Calculated properties

Crystal & Space group & Functional & Remark & Mean diffusion coefficient of the melt's atoms at the calculated melting point, by ab initio dynamics [10⁻⁵ cm²/s] \\
\hline
LaAu$_2$Si$_2$ & I4/mmm, tetragonal & ab initio molecular dynamics (r2SCAN, at a learned potential's melting point) & with its light atoms made heavier & 1.6 \\